Computed values

r2SCAN run on amorphous InGaZnO4 cooled from the melt at 270 K/ps, In atom (with a share of the trapped electrons; neighbours O at 2.10, 2.14, 2.27, 2.28 and 2.35 Å; nearest metal Ga at 3.02 Å; 2.06 Å from the defect) at an O vacancy (charge 0; the missing O was bonded to 2 In and 1 Ga; nearest metals In at 1.7 Å, In at 2.1 Å, Ga at 2.4 Å, Ga at 3.1 Å and Ga at 3.4 Å) (remark: a learned potential made the glass; the structure isn't a minimum in HSE06) finished: change in atomic-sphere s occupancy Δns (same atom, with the defect minus without) = 0.05